Calculated properties

formula; theory; remark; log10 of the forward rate constant in s⁻¹ at 200 °C; log10 of the forward rate constant in s⁻¹ at 300 °C; log10 of the forward rate constant in s⁻¹ at 400 °C; log10 of the backward rate constant in site⁻¹ s⁻¹ at 300 °C and unit coverages; log10 of the reaction probability per incident gas molecule at 300 °C
elementary step SiH2Cl2* → SiH2Cl* + Cl* at the Co/Si-terminated (110) surface of CoSi2; harmonic transition-state theory on r²SCAN+rVV10//rev-vdW-DF2; "the same calculation in rev-vdW-DF2 missed its lab check on barriers; it probably has a faster way to split"; 7.4; 8.2; 8.8; -1.8; -4.0